Relaxed structures from a DFT study of Ga on Si's site at the Si core of the basal 90° Shockley partial in SiC (P63mc)

They can include metastable forms and reference structures, such as a clean host or a free molecule. Learned potentials proposed many of the starting structures, and made any amorphous part.

The defect in the dipole's cell (C448GaSi447, net moment 1 μB), relaxed in r2SCAN:
896
Lattice="19.5304 -20.1947 -1.4829 17.7455 20.1947 1.5496 0 0 12.3107" pbc="T T T"
C 7.011 -2.978 -0.085
Si 5.332 -2.253 -0.104
C 19.099 -17.971 -0.032
Si 20.898 -17.346 -0.034
C 20.981 -15.452 -0.01
C 15.687 -15.425 -0.01
Si 17.46 -14.802 -0.006
Si 22.774 -14.828 -0.004
C 17.498 -12.908 0.014
C 22.813 -12.922 0.022
Si 15.735 -12.274 0.016
Si 21.04 -12.287 0.02
Si 26.388 -12.316 0.045
C 10.428 -10.411 0.025
C 15.735 -10.395 0.034
C 21.051 -10.391 0.039
Si 13.962 -9.777 0.034
Si 19.271 -9.76 0.04
Si 24.619 -9.749 0.047
C 8.647 -7.948 0.005
Si 10.42 -7.354 0.038
C 31.814 -5.327 0.027
Si 6.934 -4.851 -0.033
Si 28.187 -4.585 0.038
C 33.734 -2.814 -0.004
C 28.188 -2.62 0.01
Si 31.962 -2.159 -0.016
C 26.398 -10.399 0.05
C 13.941 -7.898 0.052
C 19.25 -7.863 0.059
C 24.616 -7.832 0.061
C 29.973 -7.83 0.05
Si 15.696 -7.258 0.06
Si 21.023 -7.231 0.064
Si 26.4 -7.181 0.063
C 10.412 -5.506 0.062
C 15.645 -5.374 0.084
C 20.97 -5.339 0.083
C 26.387 -5.26 0.075
Si 12.139 -4.818 0.084
Si 17.393 -4.727 0.088
Si 22.74 -4.693 0.089
C 12.084 -2.933 0.132
C 17.278 -2.835 0.111
C 22.626 -2.799 0.115
Si 15.482 -2.219 0.122
Si 20.797 -2.188 0.112
Si 26.269 -2.086 0.116
C 15.256 -0.334 0.15
C 20.583 -0.304 0.13
Si 18.773 0.323 0.124
Si 10.32 -2.407 0.156
Si 13.428 0.279 0.197
Si 24.087 0.385 0.169
C 25.964 -0.202 0.254
C 9.897 -0.573 0.452
C 8.309 -0.558 1.1
C 4.436 -2.875 1.447
Si 7.89 -2.39 1.441
C 2.929 -0.318 1.412
C 29.677 -0.249 1.44
Si 4.758 0.293 1.365
C 4.936 2.184 1.429
Si 6.776 2.767 1.437
Si 18.243 -17.333 1.51
C 23.655 -15.472 1.531
C 18.327 -15.441 1.53
Si 14.832 -14.775 1.533
Si 20.108 -14.813 1.533
Si 7.766 -7.348 1.538
C 7.779 -5.492 1.521
C 31.012 -2.781 1.538
Si 2.712 -2.213 1.451
Si 34.668 -2.188 1.529
Si 29.228 -2.067 1.527
C 34.875 -0.293 1.494
Si 36.679 0.332 1.503
Si 31.425 0.373 1.468
C 31.581 2.271 1.511
Si 33.354 2.88 1.519
Si 28.164 3.049 1.546
C 6.819 4.676 1.493
Si 29.946 5.459 1.547
C 12.206 9.775 1.55
Si 10.429 10.435 1.543
Si 15.776 10.406 1.55
C 15.799 12.308 1.53
C 21.099 12.284 1.533
Si 17.583 12.931 1.527
Si 22.87 12.889 1.534
Si 12.243 12.968 1.527
C 17.643 14.824 1.506
C 22.908 14.765 1.51
Si 14.098 15.482 1.504
Si 19.434 15.452 1.5
C 19.553 17.349 1.469
Si 17.809 17.995 1.471
C 14.856 -12.892 1.552
C 20.15 -12.913 1.555
C 25.487 -12.947 1.576
Si 13.091 -12.268 1.554
Si 18.382 -12.283 1.557
Si 23.711 -12.296 1.566
C 13.087 -10.402 1.57
C 18.388 -10.394 1.575
C 23.724 -10.39 1.582
Si 11.312 -9.803 1.567
Si 16.613 -9.764 1.577
Si 21.942 -9.755 1.582
Si 27.291 -9.75 1.593
C 11.302 -7.942 1.577
C 16.588 -7.874 1.596
C 21.929 -7.85 1.599
C 27.296 -7.822 1.599
Si 13.054 -7.296 1.593
Si 18.352 -7.243 1.601
Si 23.708 -7.21 1.603
Si 29.081 -7.176 1.589
C 13.019 -5.423 1.619
C 18.296 -5.355 1.622
C 23.669 -5.309 1.621
C 29.096 -5.245 1.579
Si 9.542 -4.916 1.602
Si 14.752 -4.751 1.628
Si 20.055 -4.714 1.626
Si 30.931 -4.673 1.566
Si 25.451 -4.645 1.622
C 19.936 -2.821 1.647
C 25.366 -2.739 1.649
C 10.51 2.085 1.648
C 15.939 2.201 1.647
C 21.255 2.23 1.637
C 26.432 2.399 1.641
Si 12.304 2.769 1.646
Si 17.702 2.837 1.635
Si 22.991 2.879 1.639
C 12.237 4.671 1.603
C 17.615 4.726 1.608
C 22.923 4.762 1.605
C 28.172 4.893 1.559
Si 8.626 5.286 1.56
Si 14.02 5.33 1.601
Si 19.379 5.365 1.603
Si 24.665 5.434 1.594
C 8.635 7.218 1.554
C 13.991 7.238 1.577
C 19.339 7.258 1.581
C 24.643 7.304 1.576
C 29.953 7.327 1.563
Si 12.204 7.862 1.569
Si 17.558 7.879 1.576
Si 22.868 7.896 1.577
Si 28.178 7.926 1.566
C 17.55 9.77 1.556
C 22.855 9.768 1.561
Si 21.088 10.398 1.555
Si 26.396 10.384 1.566
C 9.557 -3.086 1.666
C 14.652 -2.859 1.659
Si 12.868 -2.26 1.68
Si 18.127 -2.202 1.65
Si 23.501 -2.159 1.653
C 17.923 -0.317 1.663
C 23.256 -0.277 1.692
Si 16.108 0.309 1.679
Si 21.435 0.34 1.664
C 12.578 -0.377 1.762
Si 10.705 0.186 1.891
Si 26.663 0.563 1.89
Si 7.491 0.207 2.747
C 5.619 -0.359 2.875
Si 28.852 0.552 2.854
C 19.102 -17.97 3.047
Si 20.899 -17.346 3.044
Si 6.934 -4.851 3.044
C 7.011 -2.978 2.993
Si 5.332 -2.253 2.974
C 32.26 -0.269 3.008
Si 2.071 0.321 2.96
Si 34.044 0.347 3.037
C 7.684 2.105 2.967
C 2.238 2.213 2.983
Si 4.053 2.826 2.976
Si 5.928 5.331 3.033
C 14.976 14.838 3.046
C 20.288 14.808 3.044
Si 22.069 15.423 3.04
Si 16.778 15.464 3.041
C 16.894 17.362 3.016
C 20.982 -15.451 3.068
C 15.688 -15.424 3.068
Si 17.461 -14.802 3.072
Si 22.774 -14.828 3.074
C 17.498 -12.908 3.092
C 22.813 -12.922 3.099
Si 15.735 -12.275 3.094
Si 21.04 -12.287 3.098
Si 26.388 -12.316 3.122
C 10.428 -10.41 3.103
C 15.735 -10.395 3.112
C 21.051 -10.391 3.117
C 26.398 -10.398 3.128
Si 13.962 -9.777 3.112
Si 19.272 -9.76 3.118
Si 24.619 -9.749 3.125
C 8.647 -7.948 3.083
C 13.941 -7.898 3.13
C 19.25 -7.863 3.137
C 24.615 -7.832 3.139
C 29.974 -7.83 3.129
Si 10.42 -7.354 3.115
Si 15.696 -7.258 3.138
Si 21.023 -7.231 3.141
Si 26.399 -7.18 3.14
C 10.412 -5.506 3.139
C 31.816 -5.325 3.109
Si 28.182 -4.581 3.116
C 33.741 -2.817 3.076
C 28.173 -2.613 3.088
Si 31.974 -2.156 3.063
C 34.205 2.239 3.055
C 29.01 2.405 3.058
Si 9.544 2.692 3.138
Si 30.768 2.947 3.057
C 9.527 4.625 3.118
C 14.936 4.709 3.146
C 20.276 4.737 3.146
C 25.543 4.839 3.136
C 30.812 4.821 3.079
Si 11.32 5.295 3.132
Si 16.709 5.353 3.142
Si 22.03 5.383 3.14
Si 27.297 5.481 3.1
C 11.31 7.218 3.109
C 16.671 7.251 3.118
C 21.995 7.269 3.119
C 27.291 7.338 3.106
Si 9.53 7.863 3.094
Si 14.884 7.871 3.113
Si 20.219 7.884 3.116
Si 25.517 7.919 3.113
C 9.536 9.786 3.082
C 14.882 9.77 3.092
C 20.206 9.768 3.097
C 25.509 9.778 3.105
Si 13.105 10.413 3.086
Si 18.437 10.404 3.091
Si 23.736 10.389 3.098
C 13.127 12.324 3.07
C 18.457 12.299 3.069
C 23.738 12.262 3.078
Si 14.919 12.942 3.066
Si 20.233 12.919 3.067
C 15.645 -5.374 3.162
C 20.97 -5.338 3.16
C 26.384 -5.258 3.152
Si 12.139 -4.817 3.162
Si 17.393 -4.727 3.165
Si 22.74 -4.693 3.165
C 12.084 -2.933 3.209
C 17.278 -2.835 3.188
C 22.627 -2.797 3.187
Si 10.32 -2.407 3.234
Si 15.482 -2.219 3.199
Si 20.798 -2.187 3.186
Si 26.234 -2.078 3.199
C 15.256 -0.334 3.226
C 20.588 -0.303 3.199
Si 18.776 0.323 3.197
C 13.246 2.17 3.197
C 18.607 2.215 3.177
C 23.867 2.261 3.184
Si 15.02 2.818 3.181
Si 20.359 2.851 3.172
Si 25.568 2.978 3.173
Si 13.428 0.279 3.274
Si 24.058 0.371 3.258
C 25.848 -0.222 3.357
C 9.897 -0.573 3.53
C 8.309 -0.558 4.177
C 29.626 -0.192 4.421
Si 4.757 0.293 4.442
C 4.436 -2.875 4.525
Si 7.89 -2.39 4.518
Si 2.712 -2.213 4.529
C 2.929 -0.318 4.49
Si 31.416 0.384 4.523
C 4.936 2.184 4.507
Si 6.776 2.767 4.515
C 19.554 17.349 4.547
Si 17.809 17.995 4.549
C 18.004 19.891 4.524
Si 18.242 -17.334 4.588
C 23.655 -15.472 4.609
C 18.326 -15.442 4.607
Si 14.831 -14.776 4.61
Si 20.108 -14.813 4.611
C 14.855 -12.893 4.629
C 20.15 -12.913 4.633
Si 13.09 -12.27 4.632
Si 18.381 -12.283 4.634
Si 23.711 -12.296 4.644
C 13.087 -10.403 4.647
Si 11.313 -9.803 4.645
Si 7.766 -7.348 4.615
C 7.779 -5.493 4.598
Si 30.925 -4.663 4.643
C 31 -2.762 4.613
Si 34.671 -2.187 4.608
Si 29.21 -2.05 4.587
C 34.886 -0.293 4.579
Si 36.685 0.332 4.584
C 31.586 2.275 4.587
Si 33.359 2.882 4.597
Si 28.165 3.027 4.611
C 6.819 4.676 4.571
C 28.175 4.876 4.625
Si 8.626 5.286 4.638
Si 29.946 5.455 4.622
C 8.635 7.218 4.632
C 29.952 7.324 4.64
Si 12.204 7.862 4.646
Si 28.178 7.928 4.644
C 12.206 9.775 4.628
C 17.55 9.77 4.633
C 22.855 9.769 4.639
Si 10.429 10.435 4.621
Si 15.776 10.406 4.628
Si 21.087 10.398 4.632
Si 26.396 10.384 4.643
C 15.8 12.308 4.608
C 21.098 12.285 4.611
Si 17.583 12.931 4.605
Si 22.87 12.889 4.612
Si 12.243 12.969 4.607
C 17.644 14.824 4.584
C 22.907 14.765 4.588
Si 14.101 15.481 4.583
Si 19.434 15.452 4.578
C 25.487 -12.946 4.654
C 18.388 -10.394 4.653
C 23.724 -10.39 4.66
Si 16.613 -9.764 4.655
Si 21.941 -9.755 4.66
Si 27.291 -9.749 4.67
C 11.302 -7.942 4.655
C 16.588 -7.874 4.674
C 21.928 -7.851 4.677
C 27.296 -7.821 4.676
Si 13.054 -7.296 4.67
Si 18.352 -7.243 4.679
Si 23.706 -7.211 4.681
Si 29.08 -7.175 4.667
C 13.019 -5.422 4.697
C 18.296 -5.354 4.7
C 23.665 -5.311 4.698
C 29.094 -5.241 4.655
Si 9.542 -4.916 4.679
Si 14.753 -4.751 4.705
Si 20.055 -4.714 4.703
Si 25.446 -4.648 4.701
C 9.557 -3.086 4.744
C 14.652 -2.859 4.737
C 19.937 -2.82 4.723
C 25.352 -2.748 4.732
Si 18.127 -2.201 4.727
Si 23.489 -2.157 4.733
C 17.923 -0.316 4.738
Si 21.419 0.339 4.746
C 10.51 2.085 4.726
C 15.939 2.201 4.724
C 21.248 2.23 4.716
C 26.428 2.393 4.711
Si 12.304 2.769 4.724
Si 17.701 2.837 4.712
Si 22.984 2.879 4.714
C 12.237 4.671 4.681
C 17.615 4.726 4.685
C 22.919 4.763 4.683
Si 14.02 5.33 4.679
Si 19.379 5.365 4.68
Si 24.66 5.437 4.671
C 13.992 7.238 4.655
C 19.339 7.258 4.658
C 24.64 7.306 4.655
Si 17.558 7.879 4.654
Si 22.867 7.897 4.655
Si 12.868 -2.26 4.758
C 12.578 -0.377 4.84
C 23.218 -0.279 4.778
Si 16.108 0.309 4.755
Si 26.625 0.546 4.944
Si 10.705 0.186 4.969
Si 7.491 0.207 5.824
Si 28.83 0.552 5.904
C 5.619 -0.359 5.953
Si 2.071 0.321 6.04
C 7.684 2.105 6.045
C 19.099 -17.97 6.125
Si 20.898 -17.346 6.123
C 20.981 -15.452 6.146
C 15.685 -15.425 6.145
Si 17.459 -14.802 6.149
Si 6.934 -4.851 6.122
C 7.011 -2.978 6.07
Si 5.332 -2.253 6.051
Si 31.967 -2.152 6.14
C 32.238 -0.265 6.074
Si 34.035 0.348 6.111
C 2.239 2.213 6.061
C 34.203 2.239 6.134
C 29.004 2.4 6.13
Si 4.053 2.826 6.054
Si 30.764 2.944 6.131
Si 5.929 5.331 6.111
C 13.127 12.325 6.148
C 18.457 12.299 6.147
Si 14.92 12.942 6.144
Si 20.233 12.919 6.145
C 14.977 14.838 6.125
C 20.288 14.808 6.122
Si 22.069 15.423 6.118
Si 16.779 15.464 6.119
C 16.897 17.361 6.095
Si 22.774 -14.828 6.151
C 17.497 -12.908 6.17
C 22.813 -12.922 6.177
Si 15.734 -12.276 6.172
Si 21.04 -12.287 6.176
Si 26.388 -12.316 6.2
C 10.428 -10.412 6.18
C 15.735 -10.396 6.189
C 21.051 -10.392 6.194
C 26.398 -10.398 6.205
Si 13.962 -9.777 6.19
Si 19.271 -9.76 6.196
Si 24.618 -9.749 6.203
C 8.647 -7.949 6.16
C 13.941 -7.899 6.207
C 19.25 -7.863 6.215
C 24.615 -7.832 6.217
C 29.973 -7.829 6.206
Si 10.42 -7.354 6.193
Si 15.696 -7.258 6.215
Si 21.022 -7.231 6.219
Si 26.399 -7.181 6.218
C 10.412 -5.506 6.217
C 15.645 -5.374 6.239
C 20.968 -5.339 6.238
C 26.383 -5.26 6.23
C 31.813 -5.32 6.184
Si 12.139 -4.817 6.239
Si 17.393 -4.727 6.243
Si 22.737 -4.695 6.243
Si 28.179 -4.579 6.19
C 33.735 -2.813 6.152
C 28.167 -2.605 6.158
Si 9.544 2.692 6.216
Si 20.354 2.852 6.25
Si 25.564 2.976 6.243
C 9.527 4.625 6.195
C 14.936 4.709 6.224
C 20.274 4.738 6.224
C 25.542 4.837 6.21
C 30.81 4.818 6.155
Si 11.32 5.295 6.21
Si 16.71 5.353 6.219
Si 22.028 5.384 6.218
Si 27.298 5.471 6.172
C 11.31 7.218 6.187
C 16.671 7.251 6.196
C 21.994 7.27 6.197
C 27.292 7.331 6.18
Si 9.53 7.863 6.171
Si 14.884 7.871 6.191
Si 20.218 7.885 6.194
Si 25.518 7.917 6.19
C 9.536 9.786 6.16
C 14.882 9.77 6.17
C 20.206 9.768 6.175
C 25.51 9.777 6.183
Si 13.105 10.414 6.164
Si 18.437 10.404 6.169
Si 23.736 10.389 6.175
C 23.738 12.261 6.156
C 12.084 -2.933 6.287
C 17.28 -2.834 6.265
C 22.619 -2.8 6.267
Si 10.32 -2.407 6.311
Si 15.483 -2.218 6.277
Si 20.792 -2.187 6.265
Si 26.223 -2.079 6.274
C 15.258 -0.333 6.304
C 20.572 -0.304 6.28
Si 18.768 0.323 6.276
Si 24.038 0.37 6.33
C 13.246 2.17 6.275
C 18.604 2.215 6.255
C 23.862 2.262 6.258
Si 15.02 2.817 6.259
C 25.827 -0.224 6.426
Si 13.429 0.279 6.351
C 9.897 -0.573 6.607
C 8.309 -0.558 7.255
C 29.609 -0.195 7.465
Si 4.758 0.293 7.521
C 4.436 -2.875 7.603
Si 7.89 -2.39 7.596
Si 2.712 -2.213 7.606
C 2.93 -0.318 7.569
Si 31.4 0.384 7.593
C 4.937 2.184 7.585
Si 6.777 2.767 7.593
C 6.819 4.676 7.649
C 19.554 17.349 7.626
Si 17.81 17.995 7.628
C 18.006 19.891 7.605
Si 18.238 -17.334 7.667
C 23.655 -15.472 7.686
C 18.324 -15.442 7.685
Si 14.828 -14.778 7.688
Si 20.107 -14.813 7.688
C 14.854 -12.894 7.707
C 20.149 -12.914 7.71
C 25.487 -12.947 7.731
Si 13.09 -12.27 7.709
Si 18.381 -12.284 7.712
Si 23.711 -12.296 7.722
C 13.087 -10.404 7.724
C 18.387 -10.394 7.731
C 23.724 -10.391 7.737
Si 11.312 -9.804 7.722
Si 16.613 -9.764 7.732
Si 21.941 -9.756 7.737
Si 27.291 -9.75 7.748
C 11.302 -7.942 7.732
Si 7.766 -7.348 7.693
Si 13.054 -7.296 7.748
Si 29.08 -7.175 7.743
C 7.779 -5.493 7.676
C 29.092 -5.242 7.73
Si 30.923 -4.663 7.72
C 30.994 -2.761 7.69
Si 34.666 -2.187 7.685
Si 29.203 -2.052 7.659
C 34.873 -0.292 7.656
Si 36.679 0.332 7.662
C 31.58 2.274 7.663
Si 33.354 2.88 7.674
Si 28.162 3.024 7.687
C 28.174 4.872 7.7
Si 8.626 5.286 7.715
Si 24.66 5.437 7.746
Si 29.945 5.452 7.699
C 8.635 7.218 7.709
C 13.992 7.238 7.733
C 19.339 7.258 7.736
C 24.64 7.306 7.731
C 29.952 7.322 7.717
Si 12.204 7.862 7.724
Si 17.558 7.879 7.732
Si 22.867 7.897 7.732
Si 28.178 7.926 7.719
C 12.206 9.775 7.705
C 17.55 9.77 7.711
C 22.855 9.769 7.717
Si 10.429 10.435 7.698
Si 15.776 10.406 7.706
Si 21.087 10.398 7.71
Si 26.396 10.383 7.721
C 15.8 12.308 7.686
C 21.099 12.285 7.688
Si 17.584 12.931 7.683
Si 22.87 12.889 7.69
Si 12.242 12.972 7.684
C 17.644 14.824 7.662
C 22.908 14.765 7.666
Si 14.099 15.483 7.66
Si 19.434 15.452 7.656
C 16.588 -7.874 7.751
C 21.927 -7.852 7.755
C 27.295 -7.822 7.753
Si 18.352 -7.243 7.757
Si 23.705 -7.212 7.759
C 13.019 -5.423 7.774
C 18.296 -5.354 7.778
C 23.663 -5.313 7.776
Si 9.542 -4.916 7.757
Si 14.753 -4.751 7.783
Si 20.055 -4.714 7.782
Si 25.444 -4.651 7.777
C 9.557 -3.086 7.821
C 14.653 -2.858 7.814
C 19.936 -2.82 7.804
C 25.345 -2.752 7.807
Si 12.868 -2.26 7.835
Si 18.127 -2.201 7.806
Si 23.483 -2.159 7.81
C 17.923 -0.316 7.82
C 23.2 -0.281 7.849
Si 16.108 0.309 7.834
Si 21.408 0.339 7.822
C 10.51 2.085 7.803
C 15.939 2.202 7.803
C 21.245 2.23 7.793
C 26.423 2.393 7.78
Si 12.304 2.768 7.801
Si 17.701 2.837 7.791
Si 22.981 2.881 7.788
C 12.237 4.671 7.758
C 17.615 4.726 7.764
C 22.918 4.764 7.76
Si 14.021 5.33 7.757
Si 19.378 5.365 7.759
C 12.579 -0.377 7.918
Si 10.705 0.186 8.047
Si 26.607 0.544 7.994
Si 7.492 0.207 8.902
C 5.619 -0.359 9.031
Si 28.805 0.541 8.962
C 7.011 -2.978 9.148
Si 5.332 -2.253 9.129
Si 2.07 0.321 9.116
C 7.684 2.105 9.122
C 2.238 2.212 9.139
Si 4.053 2.826 9.132
C 19.098 -17.971 9.202
Si 20.897 -17.346 9.2
C 20.981 -15.452 9.223
C 15.683 -15.426 9.223
Si 17.458 -14.803 9.227
Si 22.774 -14.828 9.229
C 17.497 -12.909 9.247
Si 15.735 -12.275 9.249
C 8.647 -7.949 9.238
Si 6.934 -4.851 9.2
C 33.731 -2.812 9.229
C 28.156 -2.62 9.228
Si 31.959 -2.155 9.219
C 32.217 -0.264 9.152
Si 34.024 0.349 9.19
C 34.196 2.238 9.212
C 28.998 2.389 9.206
Si 30.756 2.941 9.208
C 30.807 4.816 9.233
Si 5.928 5.331 9.189
Si 27.298 5.475 9.247
Si 9.53 7.863 9.249
C 9.536 9.786 9.237
C 14.882 9.77 9.248
Si 13.105 10.414 9.241
Si 18.437 10.404 9.247
C 13.127 12.325 9.225
C 18.457 12.299 9.225
C 23.738 12.261 9.234
Si 14.919 12.943 9.221
Si 20.233 12.919 9.223
C 14.975 14.839 9.202
C 20.289 14.808 9.2
Si 22.069 15.423 9.196
Si 16.777 15.465 9.197
C 16.893 17.363 9.172
C 22.813 -12.922 9.255
Si 21.04 -12.287 9.254
Si 26.388 -12.316 9.277
C 10.428 -10.412 9.257
C 15.735 -10.395 9.267
C 21.051 -10.392 9.272
C 26.398 -10.399 9.283
Si 13.962 -9.777 9.267
Si 19.271 -9.76 9.274
Si 24.618 -9.75 9.28
C 13.941 -7.898 9.285
C 19.25 -7.863 9.292
C 24.614 -7.833 9.294
C 29.973 -7.83 9.283
Si 10.42 -7.355 9.271
Si 15.696 -7.258 9.293
Si 21.022 -7.231 9.297
Si 26.397 -7.183 9.296
C 10.412 -5.506 9.295
C 15.645 -5.374 9.317
C 20.969 -5.338 9.317
C 26.38 -5.263 9.307
C 31.812 -5.322 9.26
Si 12.139 -4.818 9.317
Si 17.393 -4.727 9.321
Si 22.739 -4.694 9.322
Si 28.175 -4.586 9.265
C 17.279 -2.834 9.344
Si 20.795 -2.187 9.346
Si 26.22 -2.09 9.343
C 18.606 2.215 9.335
C 23.861 2.263 9.332
Si 9.544 2.692 9.294
Si 15.02 2.817 9.337
Si 20.357 2.852 9.329
Si 25.562 2.982 9.309
C 9.527 4.625 9.273
C 14.936 4.709 9.302
C 20.276 4.738 9.303
C 25.542 4.839 9.285
Si 11.32 5.295 9.287
Si 16.709 5.353 9.297
Si 22.03 5.384 9.296
C 11.31 7.218 9.265
C 16.671 7.251 9.274
C 21.995 7.269 9.275
C 27.292 7.334 9.255
Si 14.884 7.871 9.268
Si 20.219 7.884 9.272
Si 25.518 7.917 9.267
C 20.207 9.768 9.252
C 25.509 9.777 9.261
Si 23.736 10.389 9.253
C 12.084 -2.933 9.364
C 22.624 -2.798 9.35
Si 10.32 -2.407 9.389
Si 15.482 -2.219 9.355
C 15.257 -0.333 9.383
C 20.58 -0.302 9.366
Si 13.428 0.279 9.43
Si 18.772 0.323 9.358
Si 24.017 0.372 9.392
C 13.246 2.17 9.353
C 25.792 -0.233 9.464
C 9.897 -0.573 9.685
C 8.309 -0.558 10.333
C 29.572 -0.253 10.481
C 2.93 -0.318 10.645
Si 4.758 0.293 10.598
Si 18.238 -17.335 10.743
C 4.436 -2.875 10.68
Si 7.89 -2.391 10.674
Si 2.712 -2.213 10.684
Si 29.199 -2.075 10.727
C 34.872 -0.293 10.73
Si 36.678 0.332 10.738
Si 31.376 0.385 10.674
C 4.936 2.183 10.662
C 31.566 2.273 10.746
Si 6.777 2.767 10.67
C 6.819 4.675 10.726
C 17.644 14.824 10.739
C 22.908 14.765 10.744
Si 14.097 15.484 10.737
Si 19.434 15.452 10.734
C 19.553 17.349 10.703
Si 17.809 17.995 10.705
C 18.004 19.891 10.681
C 23.655 -15.472 10.764
C 18.324 -15.442 10.762
Si 14.831 -14.773 10.766
Si 20.107 -14.813 10.766
C 14.856 -12.891 10.785
C 20.149 -12.914 10.788
C 25.487 -12.947 10.809
Si 13.09 -12.269 10.787
Si 18.381 -12.284 10.79
Si 23.711 -12.296 10.799
C 13.087 -10.403 10.802
C 18.387 -10.394 10.808
C 23.724 -10.391 10.815
Si 11.312 -9.804 10.8
Si 16.613 -9.764 10.81
Si 21.941 -9.755 10.815
Si 27.291 -9.75 10.825
C 11.302 -7.942 10.81
C 16.588 -7.874 10.829
C 21.928 -7.851 10.832
C 27.295 -7.823 10.831
Si 7.766 -7.348 10.77
Si 13.053 -7.296 10.825
Si 18.352 -7.243 10.834
Si 23.707 -7.211 10.836
Si 29.08 -7.176 10.821
C 7.779 -5.493 10.753
C 29.092 -5.244 10.807
Si 9.542 -4.916 10.835
Si 30.925 -4.669 10.798
C 30.997 -2.772 10.768
Si 34.665 -2.187 10.762
C 26.424 2.397 10.849
Si 33.347 2.879 10.754
Si 28.167 3.027 10.767
C 12.237 4.671 10.836
C 17.615 4.726 10.841
C 22.922 4.763 10.839
C 28.171 4.878 10.772
Si 8.626 5.286 10.793
Si 14.02 5.33 10.835
Si 19.379 5.366 10.837
Si 24.664 5.435 10.826
Si 29.944 5.453 10.777
C 8.635 7.218 10.787
C 13.991 7.238 10.81
C 19.339 7.258 10.814
C 24.642 7.304 10.81
C 29.952 7.323 10.795
Si 12.203 7.862 10.801
Si 17.558 7.879 10.81
Si 22.868 7.896 10.81
Si 28.178 7.925 10.797
C 12.206 9.775 10.783
C 17.55 9.77 10.789
C 22.855 9.768 10.794
Si 10.429 10.435 10.775
Si 15.776 10.406 10.783
Si 21.088 10.398 10.788
Si 26.396 10.383 10.798
C 15.8 12.308 10.763
C 21.099 12.284 10.766
Si 17.584 12.931 10.76
Si 22.87 12.889 10.767
Si 12.242 12.971 10.76
C 13.019 -5.423 10.852
C 18.296 -5.355 10.856
C 23.667 -5.31 10.855
Si 14.752 -4.751 10.861
Si 20.055 -4.714 10.86
Si 25.449 -4.648 10.858
C 9.557 -3.086 10.899
C 14.652 -2.859 10.892
C 19.936 -2.821 10.882
C 25.362 -2.744 10.893
Si 12.868 -2.26 10.913
Si 18.127 -2.202 10.884
Si 23.495 -2.158 10.893
C 17.923 -0.316 10.898
C 23.235 -0.276 10.943
Si 16.108 0.309 10.912
Si 21.425 0.34 10.909
C 10.51 2.085 10.881
C 15.939 2.202 10.881
C 21.252 2.23 10.873
Si 12.304 2.769 10.879
Si 17.702 2.837 10.87
Si 22.989 2.881 10.868
C 12.578 -0.377 10.995
Si 26.551 0.56 10.967
Si 10.705 0.186 11.124
Si 7.491 0.207 11.98
C 5.619 -0.359 12.108
Ga 28.907 0.542 12.138
C 32.216 -0.268 12.224
Si 2.07 0.321 12.193
C 7.684 2.105 12.2
C 2.238 2.212 12.216
Si 4.053 2.826 12.209
C 16.893 17.363 12.249
Si 34.023 0.347 12.262
C 34.197 2.237 12.287
C 28.98 2.482 12.305
Si 30.752 2.952 12.296
C 30.812 4.827 12.314
Si 5.928 5.331 12.266
Si 27.303 5.474 12.328
C 11.31 7.218 12.342
C 27.294 7.333 12.335
Si 9.53 7.863 12.326
Si 14.884 7.871 12.346
Si 20.219 7.884 12.349
Si 25.519 7.917 12.345
C 9.536 9.786 12.315
C 14.882 9.77 12.325
C 20.207 9.768 12.33
C 25.51 9.777 12.338
Si 13.105 10.413 12.319
Si 18.437 10.404 12.324
Si 23.737 10.388 12.331
C 13.127 12.324 12.302
C 18.457 12.299 12.303
C 23.738 12.261 12.311
Si 14.919 12.943 12.298
Si 20.233 12.919 12.301
C 14.975 14.839 12.279
C 20.288 14.808 12.277
Si 22.069 15.423 12.273
Si 16.777 15.465 12.274
C 13.246 2.17 12.431
C 18.608 2.215 12.412
C 23.876 2.265 12.413
Si 9.544 2.692 12.371
Si 15.02 2.818 12.414
Si 20.359 2.852 12.407
Si 25.578 2.975 12.406
C 9.527 4.625 12.35
C 14.936 4.709 12.38
C 20.277 4.738 12.38
C 25.549 4.835 12.365
Si 11.32 5.295 12.365
Si 16.709 5.353 12.375
Si 22.031 5.383 12.374
C 16.671 7.251 12.352
C 21.995 7.269 12.353
C 18.004 19.891 13.757
